Simulation summary

Task: estimate the HSE06 result for trigonal K₃BiAs₆Se₁₂ (#147).
Answer: electronic contribution to the dielectric constant 7.19, n 2.68, optical anisotropy Δn 0.611, below-bandgap Fresnel reflectance 0.209 and electronic polarizability 101 Å³ per formula unit

Task: estimate the r2SCAN and r2SCAN+rVV10 result for orthorhombic Sr₂ZnSbAs (#36).
Answer: electronic contribution to the dielectric constant 10.1, ionic permittivity 6.70, n 3.18, optical anisotropy Δn 0.038, below-bandgap Fresnel reflectance 0.272 and electronic polarizability 26.2 Å³ per formula unit